Calculations on TiZn intermetallic in P4/mmm with rVV10 yield a DOS near EF (about ±0.4 eV) of 1.022 states/eV per atom.

With GGA-PBEsol, we obtain for Pb4SnS4Te(11-20) in R3m (6.3-Å-thick slab) an E_vac − E_VBM of 4.44 eV.